Computed values

intermediate 1 for Si-N cleavage of Si(NHSiH3)(NH2)2-NH2 (Si3N4 cluster model) by H3PO4 in aqueous solution, 3 further explicit waters, etchant at 1 mol/L, associative path; at this point: adduct by B3LYP-D4/C-PCM => Si–N(leaving group) distance 1.980 Å, Si–O bond distance (new bond) 1.883 Å, angle between the newly formed bond and the leaving-group bond 177 degrees
the first intermediate in the aqueous cleavage of the Si-N bond of SiF3-NH2 (a cluster model of silicon nitride) by HF with H3O⁺, 3 further explicit waters, etchant at 1 mol/L, its parts already together, associative path; at this point: adduct by B3LYP-D4/C-PCM => Si–N(leaving group) distance 1.904 Å
fourth intermediate in the aqueous cleavage of the Si-N bond of SiF3-N(SiH3)2 (a cluster model of silicon nitride) by NH2O⁻, 3 further explicit waters, etchant at 1 mol/L, associative path; at this point: adduct by B3LYP-D4/C-PCM => Si–N(leaving group) distance 1.870 Å
the second transition state in the aqueous cleavage of the Si-N bond of SiH(NH2)2-NHSiH3 (a cluster model of hydrogen-rich nitride or polysilazane) by HF2⁻, 3 further explicit waters, etchant at 1 mol/L, associative path; at this point: Si-F forms by B3LYP-D4/C-PCM => Si–N(leaving group) distance 1.771 Å, absolute value of the imaginary frequency 114 cm-1, silicon–fluorine separation along the forming bond 2.385 Å, bond angle between the attacking and departing groups 170 degrees